DFT results

| Formula | Space group | Functional | Result |
|---|---|---|---|
| Y4ZrN5 | I4/m | r2SCAN meta-GGA | average QTAIM atomic volume of Y 12.9 Å^3; average QTAIM atomic volume of Zr 11.9 Å^3; average QTAIM atomic volume of N 15.3 Å^3 |
| CdAlBiTe (cadmium aluminum bismuth telluride) | R3m | r²SCAN+rVV10 | Vzz(Bi) -5.24 ×10²¹ V/m²; EFG asymmetry parameter η at the Bi site 0.00; magnitude of the Bi quadrupole coupling constant 53.4 MHz; highest Bi NQR frequency 8.91 MHz; Vzz(Te) 9.86 ×10²¹ V/m²; EFG asymmetry parameter η at the Te site 0.00 |